Computed values

orthorhombic Au₂Pd [Immm] was studied in MS2, where its density equals 17.23 g/cm³ and its states at Fermi level equals 0.32 per eV per atom. Within r²SCAN, Ba3Sn3Bi4 [C2/m] is found to have a density of 7.03 g/cm³, an energy above competing phases of 127 meV/atom, a cohesive energy of 3.07 eV/atom and a states at Fermi level of 0.37 per eV per atom. The (131) surface of Mn2RhIr [Cmmm] was studied in r²SCAN, where its surface energy equals 2.46 J/m². Fe2Al2Si3 [P1] was studied in r²SCAN, where its volume equals 14.4 Å³ per atom. Within r2SCAN+rVV10, orthorhombic AlO₇TaW [Pnna] is found to have a net moment of 0.00 μB per atom. Within r²SCAN, W3IrC2 [P-6m2] is found to have a bulk modulus of 374 GPa. tetragonal Al₆CuFe₃ [P4/mmm] was studied in r²SCAN, where its density equals 5.22 g/cm³, its energy above competing phases equals 7 meV/atom, its cohesive energy equals 4.19 eV/atom and its states at Fermi level equals 0.19 per eV per atom. MoSi2-type Al₂Fe (ISPIN = 1) was studied in r²SCAN, where its energy of formation equals -0.25 eV per atom. As measured, Al2Fe (P-1) has a formation enthalpy of -18.9 kcal/mol (298 K). tetragonal CrNb₉O₇ [P4/mmm] was studied in r2SCANh, where its calculated band gap equals 0.00 eV. monoclinic Mn₂O₅P [P2₁/c] was studied in a test of r2SCAN+U's magnetic order (no splitting calculated), where its mean altermagnetic splitting in HSE06 equals 0.000 eV. Within r²SCAN, monoclinic CuO₃Zr [P2₁] is found to have a density of 5.99 g/cm³, an energy above competing phases of 53 meV/atom and a cohesive energy of 6.12 eV/atom. cubic MgSe₄Ti₂ [Fd3̄m] was studied in r²SCAN, where its volume equals 23.1 Å³ per atom.